Calculated properties

WH (P-3m1), Ta substituting for W, 1 in 18
functional: DFT-PBEsol
density of states within about 0.4 eV of the Fermi level: 0.391 states/eV per atom